Within r2SCAN+rVV10, a free-standing (001) slab of antipolar orthorhombic (Pbca) Hf₀.₅Zr₀.₅O₂ with 6 cation layers (indices relative to a 10.0 × 5.2 × 5.1 Å cell, Hf and Zr ordered in alternate planes, without passivation, 2 Gd_Hf and 1 O vacancy per 53 Å² cell, dopants in the slab's central layers) (remark: not checked against measurements; the doped film is only metastable) is found to have an average effective coordination number (ECN) of gadolinium atoms of 7.05, an average nearest-neighbor bond length of Gd of 2.314 Å, a ⟨q_Bader⟩ of Gd of 2.12 e, a Gd–Gd nearest-neighbour separation of 4.83 Å, a minimum Gd–oxygen vacancy separation of 3.26 Å and an average change in the vectors between bonded atoms far from any dopant of 0.13 Å.